DFT results

orthorhombic Pmc2₁ MgZnO2 with Hf at 2.6×10²¹ cm⁻³ on 12.5% of Mg sites, ordered alloy, periodic array of neutral dopants, at the undoped r2SCAN lattice, site symmetry m | r2SCAN (remark: not checked against measurements; the host is distorted throughout the cell) | mean NN distance dNN of Hf 1.989 Å | minimum nearest-neighbor bond length d_min of Hf 1.963 Å | maximum Hf–ligand bond length 2.062 Å | distance of Hf from the ideal lattice position 0.14 Å | mean NN distance dNN of the replaced atom (undoped host) 1.964 Å | mean lattice strain Δa/a on cell relaxation 0.962 %